Computed values

With r2SCAN with hybrid band edges, we obtain for a-Ta2O5/GaN (remark: a learned potential made the glass) a hole barrier of 1.17 eV.
With r2SCAN with HSE06 band edges, we obtain for Ca on an a-HfO2 substrate (remark: a learned potential made the glass; doubtful) a hole barrier of 4.65 eV.
Calculations on BiRu on an a-Al2O3 substrate with r2SCAN with HSE06 band edges (remark: a learned potential made the glass; doubtful) yield a hole barrier of 4.12 eV.
With r2SCAN with hybrid band edges, we obtain for amorphous Si0.8Ge0.2O2 on GaN (remark: a learned potential made the glass) a hole barrier of 2.63 eV.
Calculations on PtSn on amorphous ZrO2 with r2SCAN with HSE06 band edges (remark: a learned potential made the glass; doubtful) yield a hole barrier of 3.51 eV.
Calculations on Pm-3m ScPt3(100) on Pm-3m CsPbBr3(100) with r2SCAN+rVV10 with HSE06 band edges (remark: this method failed a lab check: a barrier's change between two metals on one substrate) yield a hole barrier of 0.391 eV.
Calculations on Mg3Au on an a-ZrO2 substrate with r2SCAN with HSE06 band edges (remark: a learned potential made the glass; doubtful) yield a hole barrier of 4.34 eV.
With r2SCAN with hybrid band edges, we obtain for a-SiO0.8N0.8/4H-SiC (remark: a learned potential made the glass) a hole barrier of 0.931 eV.
With r2SCAN with HSE06 band edges, we obtain for BaLa on an a-SiO2 substrate (remark: a learned potential made the glass; doubtful) a hole barrier of 6.55 eV.
With r2SCAN with HSE06 band edges, we obtain for Sr3Au on amorphous ZrO2 (remark: a learned potential made the glass; doubtful) a hole barrier of 4.42 eV.
With r2SCAN with hybrid band edges, we obtain for a-Hf2La2O7/GaN (remark: a learned potential made the glass) a hole barrier of 0.696 eV.
With r2SCAN with HSE06 band edges, we obtain for Zn3Ba on an a-SiO2 substrate (remark: a learned potential made the glass; doubtful) a hole barrier of 6.21 eV.
With r2SCAN with HSE06 band edges, we obtain for W3Mg on an a-SiO2 substrate (remark: a learned potential made the glass; doubtful) a hole barrier of 5.86 eV.
With r2SCAN with hybrid band edges, we obtain for a-Hf0.8Ti0.2O2/GaN (remark: a learned potential made the glass) a hole barrier of 1.18 eV.
With r2SCAN with HSE06 band edges, we obtain for Sc on an a-HfSiO4 substrate (remark: a learned potential made the glass; doubtful) a hole barrier of 5.20 eV.
Calculations on Os on amorphous SiO2 with r2SCAN with HSE06 band edges (remark: a learned potential made the glass; doubtful) yield a hole barrier of 4.60 eV.
With r2SCAN+rVV10 with HSE06 band edges, we obtain for an Au(100) contact to cubic CsPbBr3(100) (remark: this method failed a lab check: a barrier's change between two metals on one substrate) a hole barrier of 0.349 eV.
Calculations on a-Si0.6Zr0.4O1.22N0.52/4H-SiC with r2SCAN with hybrid band edges (remark: a learned potential made the glass) yield a hole barrier of 1.32 eV.
Calculations on a-Al0.9In0.1O0.91N0.39/4H-SiC with r2SCAN with hybrid band edges (remark: a learned potential made the glass) yield a hole barrier of 1.66 eV.
Calculations on Pt3Be on an a-SiO2 substrate with r2SCAN with HSE06 band edges (remark: a learned potential made the glass; doubtful) yield a hole barrier of 4.24 eV.
Calculations on a-Y0.6Ge0.4O1.24N0.31/4H-SiC with r2SCAN with hybrid band edges (remark: a learned potential made the glass) yield a hole barrier of 1.56 eV.
With r2SCAN with hybrid band edges, we obtain for a-P0.7Zr0.3O2.35/4H-SiC (remark: a learned potential made the glass) a hole barrier of 2.17 eV.
With r2SCAN with HSE06 band edges, we obtain for IrOs on an a-HfO2 substrate (remark: a learned potential made the glass; doubtful) a hole barrier of 3.37 eV.
With r2SCAN with hybrid band edges, we obtain for amorphous Si0.6Y0.4O1.54N0.17 on 4H-SiC (remark: a learned potential made the glass) a hole barrier of 2.09 eV.